- tetragonal Ni₂AuZn₃ (P4/mmm, no. 123): optB88-vdW formation energy from the elements -0.22 eV per atom
- Mg3HgO4 (P-6m2): PBEsol formation energy from the elements -2.00 eV per atom
- CdZn6Se7 (R3m): WC (remark: doubtful: it includes the strain energy of another functional's geometry) formation energy from the elements -0.58 eV per atom
- rhombohedral V₂In₂N (R-3m, no. 166): r2SCAN+D3(BJ)-ATM formation energy from the elements -0.54 eV per atom
- trigonal NaInS₂ (P3m1, no. 156): HSE06 formation energy from the elements -0.91 eV per atom
- orthorhombic InVO₄ (Cmcm, no. 63): N12 formation energy from the elements -2.00 eV per atom
- cubic RuRhP (F-43m, no. 216): BLYP formation energy from the elements -0.40 eV per atom
- orthorhombic Ta₃Pd (Cmmm, no. 65): HSE06 (remark: doubtful: it includes the strain energy of another functional's geometry) formation energy from the elements -0.21 eV per atom
- cubic CaIr₃B (Pm-3m, no. 221): SevenNet-l3i5 (machine-learned potential) formation energy from the elements -0.29 eV per atom
- rhombohedral Ti₄NbMo₃C₄ (R3m, no. 160): r2SCAN+SOC formation energy from the elements -0.50 eV per atom
- Hf4ZrTiN4 (P2/m): vdW-DF2 formation energy from the elements -1.39 eV per atom
- orthorhombic Na₂Pt₃Te₄ (Fmmm, no. 69): PBEsol formation energy from the elements -0.42 eV per atom
- rhombohedral Y₂Ir₃Ga (R-3m, no. 166): HSE06 (remark: doubtful: it includes the strain energy of another functional's geometry) formation energy from the elements -0.95 eV per atom
- tetragonal Zn₂ZrTi (P4mm, no. 99): r2SCAN+rVV10 formation energy from the elements -0.16 eV per atom
- trigonal ScNi₂P₂ (P-3m1, no. 164): PET-OMat-S (machine-learned potential) formation energy from the elements -0.91 eV per atom
- tetragonal SrIrCoB₂ (I-4m2, no. 119): r²SCAN formation energy from the elements -0.47 eV per atom